Calculated properties

Compound & Functional & Remark & Result \\
\hline
Fe66Ga10Mo7Zr17 glass & r²SCAN & a learned potential made the glass & harmonic heat capacity at 500 K 0.368 J/g·K; harmonic heat capacity at 600 K 0.371 J/g·K \\
ZnO-SiO2-WO3 glass (30 mol% SiO2 and 20 mol% WO3, balance ZnO) & r2SCAN+rVV10 & a learned potential made the glass & harmonic heat capacity at 500 K 0.547 J/g·K; harmonic heat capacity at 600 K 0.571 J/g·K \\
amorphous Si76H18C6 at 2.363 g/cm³ & r2SCAN+rVV10 & a learned potential made the glass; the alloy has partly unmixed & harmonic heat capacity at 500 K 0.925 J/g·K; harmonic heat capacity at 600 K 0.962 J/g·K \\
Al0.95Si0.05OxNy glass (N/(N+O) = 0.23) & r2SCAN+rVV10 & a learned potential made the glass & harmonic heat capacity at 500 K 1.01 J/g·K; harmonic heat capacity at 600 K 1.07 J/g·K \\
Si0.46H0.27C0.14N0.13 glass (density 2.032 g/cm³) & r2SCAN+rVV10 & a learned potential made the glass & harmonic heat capacity at 500 K 1.10 J/g·K; harmonic heat capacity at 600 K 1.18 J/g·K \\
Si0.93Al0.07OxNy glass (N/(N+O) = 0.91) & r2SCAN+rVV10 & a learned potential made the glass & harmonic heat capacity at 500 K 0.957 J/g·K; harmonic heat capacity at 600 K 1.03 J/g·K \\
S58Se21Si21 glass & r2SCAN+rVV10 & a learned potential made the glass & harmonic heat capacity at 500 K 0.570 J/g·K; harmonic heat capacity at 600 K 0.581 J/g·K \\
Si0.86Ca0.14OxNy glass (N/(N+O) = 0.25) & r2SCAN+rVV10 & a learned potential made the glass & harmonic heat capacity at 500 K 0.945 J/g·K; harmonic heat capacity at 600 K 1.01 J/g·K \\
Al2O3-SiO2 glass (37 mol% Al2O3, balance SiO2) & r2SCAN+rVV10 & a learned potential made the glass & harmonic heat capacity at 500 K 0.993 J/g·K; harmonic heat capacity at 600 K 1.05 J/g·K \\
ZrO2-La2O3 glass (30.7 mol% La2O3, balance ZrO2) & r2SCAN+rVV10 & a learned potential made the glass & harmonic heat capacity at 500 K 0.445 J/g·K; harmonic heat capacity at 600 K 0.457 J/g·K \\
amorphous Si88Ca12 oxynitride with 51% N & r2SCAN+rVV10 & a learned potential made the glass & harmonic heat capacity at 100 K 0.219 J/g·K; harmonic heat capacity at 150 K 0.369 J/g·K; harmonic heat capacity at 200 K 0.501 J/g·K; harmonic heat capacity at 250 K 0.613 J/g·K; harmonic heat capacity at 300 K 0.707 J/g·K; harmonic heat capacity at 400 K 0.849 J/g·K \\
amorphous Si94Y6 oxynitride with 35% N & r2SCAN+rVV10 & a learned potential made the glass & harmonic heat capacity at 100 K 0.211 J/g·K; harmonic heat capacity at 150 K 0.355 J/g·K; harmonic heat capacity at 200 K 0.481 J/g·K; harmonic heat capacity at 250 K 0.589 J/g·K; harmonic heat capacity at 300 K 0.680 J/g·K; harmonic heat capacity at 400 K 0.818 J/g·K \\
SiO2-BaO glass (33 mol% BaO, balance SiO2) & r2SCAN+rVV10 & a learned potential made the glass & harmonic heat capacity at 500 K 0.604 J/g·K; harmonic heat capacity at 600 K 0.636 J/g·K \\
Al2O3-HfO2-ZrO2 glass (36.4 mol% ZrO2 and 21.2 mol% Al2O3, balance HfO2) & r2SCAN+rVV10 & a learned potential made the glass & harmonic heat capacity at 500 K 0.480 J/g·K; harmonic heat capacity at 600 K 0.498 J/g·K \\
B–C–H glass (30 at.% B, 60 at.% C and 10 at.% H, density 1.807 g/cm³) & r2SCAN+rVV10 & a learned potential made the glass & harmonic heat capacity at 100 K 0.201 J/g·K; harmonic heat capacity at 150 K 0.386 J/g·K; harmonic heat capacity at 200 K 0.585 J/g·K; harmonic heat capacity at 250 K 0.781 J/g·K; harmonic heat capacity at 300 K 0.965 J/g·K; harmonic heat capacity at 400 K 1.28 J/g·K \\
Al0.6Si0.4OxNy glass (N/(N+O) = 0.31) & r2SCAN+rVV10 & a learned potential made the glass & harmonic heat capacity at 100 K 0.209 J/g·K; harmonic heat capacity at 150 K 0.374 J/g·K; harmonic heat capacity at 200 K 0.522 J/g·K; harmonic heat capacity at 250 K 0.647 J/g·K; harmonic heat capacity at 300 K 0.749 J/g·K; harmonic heat capacity at 400 K 0.897 J/g·K \\
ZnO-WO3-GeO2 glass (20 mol% WO3 and 18 mol% GeO2, balance ZnO) & r2SCAN+rVV10 & a learned potential made the glass & harmonic heat capacity at 500 K 0.494 J/g·K; harmonic heat capacity at 600 K 0.510 J/g·K \\
amorphous Fe73P18Hf9 & r²SCAN & a learned potential made the glass & harmonic heat capacity at 100 K 0.213 J/g·K; harmonic heat capacity at 150 K 0.287 J/g·K; harmonic heat capacity at 200 K 0.327 J/g·K; harmonic heat capacity at 250 K 0.350 J/g·K; harmonic heat capacity at 300 K 0.363 J/g·K; harmonic heat capacity at 400 K 0.378 J/g·K \\
As29S38Sb33 glass & r2SCAN+rVV10 & a learned potential made the glass & harmonic heat capacity at 500 K 0.329 J/g·K; harmonic heat capacity at 600 K 0.331 J/g·K \\
amorphous C51Si40N9 at 2.881 g/cm³ & r2SCAN+rVV10 & a learned potential made the glass & harmonic heat capacity at 100 K 0.150 J/g·K; harmonic heat capacity at 150 K 0.313 J/g·K; harmonic heat capacity at 200 K 0.472 J/g·K; harmonic heat capacity at 250 K 0.613 J/g·K; harmonic heat capacity at 300 K 0.733 J/g·K; harmonic heat capacity at 400 K 0.910 J/g·K \\
amorphous Sb27Ge5Te56S12 & r2SCAN+rVV10 & a learned potential made the glass & harmonic heat capacity at 500 K 0.220 J/g·K; harmonic heat capacity at 600 K 0.221 J/g·K \\
SiO2-Al2O3-B2O3 glass (19.3 mol% Al2O3 and 14 mol% B2O3, balance SiO2) & r2SCAN+rVV10 & a learned potential made the glass & harmonic heat capacity at 500 K 1.02 J/g·K; harmonic heat capacity at 600 K 1.09 J/g·K \\
S61Sb21Si18 glass & r2SCAN+rVV10 & a learned potential made the glass & harmonic heat capacity at 500 K 0.470 J/g·K; harmonic heat capacity at 600 K 0.478 J/g·K \\
amorphous Sn62In21Ga17 oxide & r2SCAN+rVV10 & a learned potential made the glass & harmonic heat capacity at 500 K 0.452 J/g·K; harmonic heat capacity at 600 K 0.468 J/g·K \\